Computed values

MgZn5S4Se2 (No. 8), point defect Ga_Zn (site 4 of 5), substitution level 1/10 by HSE06 (remark: doubtful: it includes the strain energy of another functional's geometry) => substitution energy E_sub 1.85 eV
MgY2N (No. 194), point defect Cd_Mg, substitution level 1/8 by r2SCAN => substitution energy E_sub -0.37 eV
LaPdGa5 (No. 123), point defect Ce_La, substitution level 1/4 by HSE06 => substitution energy E_sub -0.14 eV
monoclinic Cu2SiS3, point defect Ga_Si, substitution level 1/6 by HSE06 => substitution energy E_sub 0.37 eV